## reaction [Sn(C2H3O2)(OH)3(H2O)2] + C2H4O2 ⇌ [Sn(C2H3O2)2(OH)2(H2O)2] + H2O in aqueous solution, ligand, in any protonation state: acetate
DLPNO-CCSD(T)/CBS//B3LYP-D4 plus ωB97M-V/SMD solvation with no outer waters results
remark: not checked against measurements, and ωB97M-V/SMD's mean absolute error on binding constants is 9.3 log units
log10 of the equilibrium constant at 25 °C: 1.4

## reaction [WO4]²⁻ + C2H4O3 ⇌ [WO2(C2H2O3)(OH)2]²⁻ in aqueous solution, ligand, in any protonation state: glycolate
ωB97M-V/SMD//B3LYP-D4 with no outer waters results
remark: not checked against measurements, and ωB97M-V/SMD's mean absolute error on binding constants is 9.3 log units
log10 of the equilibrium constant at 25 °C: 5.3
standard Gibbs energy of reaction at 25 °C: -30.0 kJ/mol

## ligand exchange between [Ge(C2H3O2)(OH)5]²⁻ and C2H4O2 in water (yielding [Ge(C2H3O2)2(OH)4]²⁻ + H2O), ligand, in any protonation state: acetate
ωB97M-V/SMD//B3LYP-D4 with 12 explicit outer waters results
remark: not checked against measurements, and ωB97M-V/SMD's mean absolute error on binding constants is 2.5 log units
log10 of the equilibrium constant at 25 °C: 2.0
standard Gibbs energy of reaction at 25 °C: -11.3 kJ/mol

## the aqueous equilibrium [WO(OH)3(H2O)2] + H4SiO4 ⇌ [WO(H3SiO4)(OH)2(H2O)2] + H2O, ligand, in any protonation state: silicate
ωB97M-V/SMD//B3LYP-D4 with 12 explicit outer waters results
remark: not checked against measurements, and ωB97M-V/SMD's mean absolute error on binding constants is 2.5 log units
log10 of the equilibrium constant at 25 °C: 1.3
standard Gibbs energy of reaction at 25 °C: -7.6 kJ/mol

## reaction [WO4]²⁻ + C6H6O3 ⇌ [WO3(C6H5O3)(OH)]²⁻ in aqueous solution, ligand, in any protonation state: maltolate
ωB97M-V/SMD//B3LYP-D4 with 12 explicit outer waters results
remark: not checked against measurements, and ωB97M-V/SMD's mean absolute error on binding constants is 2.5 log units
log10 of the equilibrium constant at 25 °C: 1.9
standard Gibbs energy of reaction at 25 °C: -11.1 kJ/mol

## reaction of [Hf(C2H5NO2)(OH)2(H2O)3]²⁺ with C2H5NO2 in water to give [Hf(C2H4NO2)(C2H5NO2)(OH)(H2O)3]²⁺ and H2O, ligand, in any protonation state: glycinate
ωB97M-V/SMD//B3LYP-D4 with 12 explicit outer waters results
remark: not checked against measurements, and ωB97M-V/SMD's mean absolute error on binding constants is 2.5 log units
log10 of the equilibrium constant at 25 °C: 0.4
standard Gibbs energy of reaction at 25 °C: -2.4 kJ/mol

## reaction [As(C2H4NO2)(OH)2] + C2H5NO2 ⇌ [As(C2H4NO2)2(OH)] + H2O in aqueous solution, ligand, in any protonation state: glycinate
r2SCAN-D4/SMD//B3LYP-D4 with 12 explicit outer waters results
remark: not checked against measurements, and ωB97M-V/SMD's mean absolute error on binding constants is 2.5 log units; a species may have a lower form
log10 of the equilibrium constant at 25 °C: -7.7

## ligand exchange [Ta(C5H7O2)(OH)4] + C5H8O2 → [TaO(C5H7O2)2(OH)] + 2 H2O in water, ligand, in any protonation state: acetylacetonate
PBE0-D3(BJ)/SMD//B3LYP-D4 with 12 explicit outer waters results
remark: not checked against measurements, and ωB97M-V/SMD's mean absolute error on binding constants is 2.5 log units
log10 of the equilibrium constant at 25 °C: 3.7